Simulation summary

Compound	Symmetry	Case	Theory	Remark	Result
an O vacancy near the interface of orthorhombic Hf0.5Zr0.5O2(100) on amorphous SiO2	-	0.4 Å into the orthorhombic Hf0.5Zr0.5O2 from interface 2, at a site bonded to 1 Hf + 1 Zr	TASK	one site in one model; the same calculation in HSE06 missed its lab check	effective correlation energy U (charge +1) -0.11 eV
gallium nitride (GaN)	-	germanium–hydrogen complex (Ge_Ga–Hᵢ), N↑ − N↓ equivalent to 1 μB at q = +1 and 0 μB at q = 0, higher-lying local minimum at q = 0	DD-r2SCAN	one charge is never the lowest (negative U); the pair isn't bound at some charges; such values missed their lab check	emission width at 0 K (hole capture at charge 0) 0.45 eV
rhodium (Rh)	Fm3̄m	isolated [111] nanowire with a diameter of 0.56 nm, made, 12 atoms per unit cell	r²SCAN	a lower magnetic state may have been missed; magnetic here, unlike the bulk, perhaps spuriously; another spin state competes	density of states at the Fermi level 0.914 states/(eV atom)
amorphous In-Ga-Zn-O (In:Ga:Zn = 4:2:3)	-	O atom (neighbours Ga at 1.83 Å (which has 4 O), In at 2.19 Å (6 O), In at 2.24 Å (6 O), Zn at 2.33 Å (5 O)), non-defective cell, melt-quench realization 3	LAK ΔSCF on r2SCAN geometries	not checked against measurements; a learned potential made the glass	core-level O 1s binding-energy shift (relative to its element's mean in the defect-free film) 0.08 eV
InGaZnO₄ quenched into the amorphous state at 270 K ps⁻¹	-	In atom (bonded to 5 O; to 6 O without the defect; 2.58 Å from the defect) at an O vacancy (charge +2; the missing O was bonded to 1 In and 3 Zn; nearest metals Zn at 1.9 Å, Zn at 2.1 Å, In at 2.6 Å, Zn at 2.9 Å and Ga at 3.3 Å)	HSE06 on r2SCAN geometries	such values missed their lab check, which had only other elements; a learned potential made the glass; includes a lasting rearrangement of the glass	quadrupole coupling C_Q of ¹¹⁵In 195 MHz
reaction Mo((CH3)3CN)* + O* → Mo(CH3C(CH2)(CH3)N)* + OH* on Mo(111)	-	-	harmonic transition-state theory on optB88-vdW//rev-vdW-DF2	the same calculation in rev-vdW-DF2 missed its lab check on barriers	log10 of the forward rate constant in s⁻¹ (200 °C, per site at unit coverages) 2.0; log10 of the forward rate constant in s⁻¹ (300 °C, per site at unit coverages) 3.9; log10 of the forward rate constant in s⁻¹ (400 °C, per site at unit coverages) 5.2; log10 of the backward rate constant in s⁻¹ (300 °C, per site at unit coverages) 8.7
SiH₂F* → SiH₂* + F* on Ru(0001)	-	-	rev-vdW-DF2	-	F-Si distance in the transition state (breaking bond) 2.46 Å; magnitude of the transition state's imaginary frequency (rigid slab) 198 cm-1; net Bader charge on the adsorbate in the transition state -0.15 e; zero-point correction to the forward barrier 0.00 eV
SiH2(NHtBu)2 adsorbed on a free sheet of graphene	-	coverage 0.77 per nm², intact	RPBE-D3//r2SCAN+rVV10	not checked against measurements	adsorption energy (negative if bound) -0.67 eV